Computed values

According to r²SCAN, a (0 0 1) slab of K2Cu2ThS4 (potassium copper thorium sulfide) in C2/m, no. 12 has an E_vac − E_VBM of 1.97 eV.

According to r²SCAN, CaZr(PO4)2 in I-4m2 has a net spin moment of 0.00 μB per atom.